DFT results

[DFT-HSE06] 6H-GaAs: drain-induced barrier lowering of the n-type transistor = 44 mV/V, mobility of electrons along the channel = 6420 cm²/(V s), rate at which polar phonons scatter the channel's electrons = 3.5 per ps, subthreshold swing of the n-type transistor = 67 mV per decade